wurtzite GaN, point defect Sb_N, charge +1, spin 1/2, about C1 symmetry, nucleus: Sb with 4 Ga at 2.40 to 2.48 Å, part of the defect and with the most spin | HSE (remark: the isotropic part lacks core polarization) | isotropic HFCC a_iso of antimony-121: -159 MHz | anisotropic ¹²¹Sb hyperfine constant b (A∥ = a + 2b): 404 MHz
β-Si3N4 (space group P63/m), Sb on N's site, charge +1, spin 1/2, on the N site with 3 Si at a mean 1.74 Å, about Cs symmetry, nucleus: Sb with 3 Si at 2.41 to 2.61 Å and 2 N at 2.69 Å, part of the defect and with the most spin | r2SCAN on HSE06 geometries (remark: this charge is never the stable one; the isotropic part lacks core polarization; in a test radical the isotropic part was over 25% off the all-electron value) | isotropic HFCC a_iso of antimony-121: -45.5 MHz | anisotropic ¹²¹Sb hyperfine constant b (A∥ = a + 2b): 352 MHz
diamond cubic Si, Sb_Si-Si_i, charge 0, spin 1/2, about Cs symmetry, nucleus: Sb with 2 Si at 2.45 to 2.47 Å, part of the defect and with the most spin | PBEsol on HSE06 geometries (remark: the isotropic part lacks core polarization; in a test radical the isotropic part was over 25% off the all-electron value) | isotropic HFCC a_iso of antimony-121: -27.7 MHz | anisotropic ¹²¹Sb hyperfine constant b (A∥ = a + 2b): 251 MHz
α-Al2O3, point defect Sb_Al, charge -1, spin 1/2, about C3 symmetry, nucleus: Sb with 3 O at 2.08 Å, part of the defect and with the most spin | PBEsol on HSE06 geometries (remark: the isotropic part lacks core polarization; in a test radical the isotropic part was over 25% off the all-electron value) | isotropic HFCC a_iso of antimony-121: -62.5 MHz | anisotropic ¹²¹Sb hyperfine constant b (A∥ = a + 2b): 630 MHz
low quartz (SiO2), point defect Sb_Si, charge 0, spin 1/2, about C1 symmetry, nucleus: Sb with 4 O at 1.90 to 1.99 Å, part of the defect and with the most spin | PBEsol on HSE06 geometries (remark: the isotropic part lacks core polarization; in a test radical the isotropic part was over 25% off the all-electron value) | isotropic HFCC a_iso of antimony-121: 9352 MHz | anisotropic ¹²¹Sb hyperfine constant b (A∥ = a + 2b): 106 MHz
sinoite (Si2N2O), point defect Sb_Si, charge 0, spin 1/2, about C1 symmetry, nucleus: Sb with 1 O at 1.98 Å and 3 N at 1.99 to 2.02 Å, part of the defect and with the most spin | PBEsol on HSE06 geometries (remark: the isotropic part lacks core polarization; in a test radical the isotropic part was over 25% off the all-electron value) | isotropic HFCC a_iso of antimony-121: 8605 MHz | anisotropic ¹²¹Sb hyperfine constant b (A∥ = a + 2b): 118 MHz
HfZrO4 (space group Pc, monoclinic), point defect Sb_Hf, polar orthorhombic phase, Hf and Zr in alternate (001) planes, charge -2, spin 1/2, about C1 symmetry, nucleus: Sb with 5 O at 2.04 to 2.45 Å, part of the defect, 3.32 Å from the atom with the most spin | r2SCAN on HSE06 geometries (remark: this charge is never the stable one; a lower, rearranged state exists; the isotropic part lacks core polarization; in a test radical the isotropic part was over 25% off the all-electron value) | isotropic HFCC a_iso of antimony-121: 302 MHz | anisotropic ¹²¹Sb hyperfine constant b (A∥ = a + 2b): 39.3 MHz